## Ca2ScAsO6 in No. 225
SevenNet-0 (machine-learned potential) results
volume: 11.8 Å³ per atom